DFT results

[DFT-HSE06] Si(OH)F3 (Pc): calculated bandgap = 8.80 eV
[DFT-HSE06] monoclinic Li₂Cd₂GePo₅ (C2): calculated bandgap = 0.84 eV
[DFT-HSE06] XeO2F2 (Cmcm): calculated bandgap = 4.34 eV
[DFT-HSE06] monoclinic (NO₂)NO₂Cl₂F₄ (Pm): calculated bandgap = 4.47 eV